| Formula | Case | Functional | Remark | Result |
|---|---|---|---|---|
| formation of SiH₃(NH₂) and Si(OH)(NH₂)(NHSiH₃)₂ from Si(NH₂)(NHSiH₃)₃ and H₂O in aqueous solution | purely implicit solvation in pure water, undissociated molecules at 1 M | DLPNO-CCSD(T)/CBS//B3LYP-D4 plus ωB97M-V/SMD solvation | checked against only a few measurements | ΔG_rxn at 25 °C -39.2 kJ/mol |
| the aqueous reaction H2O + [PH(O)2(OPH(O)(OH))]⁻ → PH(O)(OH)2 + [PH(O)2(OH)]⁻ | undissociated molecules at 1 mol/L in pure water, no explicit solvent | PBE0-D3(BJ)/SMD//B3LYP-D4 | checked against only a few measurements | ΔG_rxn at 25 °C 1.0 kJ/mol |
| formation of H₂ and GeH₃(OH) from H₂O and GeH₄ in aqueous solution | purely implicit solvation in pure water, undissociated molecules at 1 M | ωB97M-V/SMD//B3LYP-D4 | checked against only a few measurements | ΔG_rxn at 25 °C 1.5 kJ/mol; electronic reaction energy 14.8 kJ/mol |
| aqueous reaction HF + H16OSi10 (SMILES O[Si]12[SiH2][SiH]3[SiH2][SiH]([SiH2][SiH]([SiH2]3)[SiH2]1)[SiH2]2) → H17FOSi10 (SMILES O[Si]1(F)[SiH2][SiH]2[SiH2][SiH]([SiH3])[SiH2][SiH]([SiH2]2)[SiH2]1) | purely implicit solvation in pure water, undissociated molecules at 1 M | ωB97M-V/C-PCM//B3LYP-D4 | checked against only a few measurements | ΔG_rxn at 25 °C -90.2 kJ/mol |
| aq. reaction forming Ge(OH)₃(OOH) plus Ge(OH)₃(NH₂) from H₂O₂ plus Ge(OH)₃(NHGe(OH)₃) | purely implicit solvation in pure water, undissociated molecules at 1 M | LC-ωPBE-D3(BJ)/SMD//B3LYP-D4 | checked against only a few measurements | ΔG_rxn at 25 °C 4.2 kJ/mol |
| [B(OH)₃(OOH)]⁻ + H₂O₂ → [B(OH)₂(OOH)₂]⁻ + H₂O (in water) | purely implicit solvation in pure water, undissociated molecules at 1 M | DLPNO-CCSD(T)/CBS//B3LYP-D4 plus ωB97M-V/SMD solvation | checked against only a few measurements | ΔG_rxn at 25 °C -12.2 kJ/mol |
| the aqueous reaction Si(OH)(CH3)(OSiH3)2 + H2O → CH4 + Si(OH)2(OSiH3)2 | undissociated molecules at 1 mol/L in pure water, no explicit solvent | r²SCAN-D4/SMD//B3LYP-D4 | checked against only a few measurements | ΔG_rxn at 25 °C -100.6 kJ/mol |
| the aqueous reaction SiF(NHSiH3)3 + NH3 → SiH3(NH2) + SiF(NH2)(NHSiH3)2 | undissociated molecules at 1 mol/L in pure water, no explicit solvent | r²SCAN-D4/SMD//B3LYP-D4 | checked against only a few measurements | ΔG_rxn at 25 °C 7.9 kJ/mol |
| aqueous reaction HF + Si(OH)3(OSi(OH)2(NHSiH3)) → SiH3(NH2) + Si(OH)3(OSiF(OH)2) | purely implicit solvation in pure water, undissociated molecules at 1 M | LC-ωPBE-D3(BJ)/SMD//B3LYP-D4 | checked against only a few measurements; the continuum hydrates HF too weakly | ΔG_rxn at 25 °C -61.9 kJ/mol |
| formation of SiCl(OH)₃ and SiH₄ from HCl and Si(OH)₃(SiH₃) in aqueous solution | purely implicit solvation in pure water, undissociated molecules at 1 M | LC-ωPBE-D3(BJ)/SMD//B3LYP-D4 | checked against only a few measurements | ΔG_rxn at 25 °C -107.9 kJ/mol |
| aqueous reaction H6F2O4Si4 (SMILES F[Si]1(F)O[SiH2]O[SiH2]O[SiH2]O1) + H2O → SiF2(OH)(OSiH2OSiH2OSiH2OH) | purely implicit solvation in pure water, undissociated molecules at 1 M | ωB97M-V/C-PCM//B3LYP-D4 | checked against only a few measurements | ΔG_rxn at 25 °C 27.1 kJ/mol |
| formation of SiF(OH)₂(CH₂CH₂CH₂NH₂) and SiH₃(OH) from HF and Si(OH)₂(OSiH₃)(CH₂CH₂CH₂NH₂) in aqueous solution | purely implicit solvation in pure water, undissociated molecules at 1 M | ωB97M-V/C-PCM//B3LYP-D4 | checked against only a few measurements | ΔG_rxn at 25 °C -14.1 kJ/mol |